DFT results

Calculations on the reaction C3H7O* → C3H7* + O* at a full inhibitor layer of isopropanol (bound by iPrOH → C3H7O* + ½ H2; 3.4 per nm²) on bare Cu(111) (1.48 nm² cell) with r2SCAN+rVV10 (remark: this method missed its lab check on layers' densities and losses; the products may lie far above their lowest places) yield a ΔEr (products adsorbed on the surface) of 1.35 eV.

With rev-vdW-DF2//r2SCAN+rVV10, we obtain for the reaction HfCl4 → HfCl3* + Cl* at a full inhibitor layer of (dimethylamino)trimethylsilane (bound by SiMe3(NMe2) → SiC3H9* + C2H6N*; 1.1 per nm²) on Mo(110), with half a layer of O in threefold hollows (2×1) (1.82 nm² cell) (remark: not checked against measurements) a final-state energy with products adsorbed, relative to reactants at infinite separation of -1.16 eV.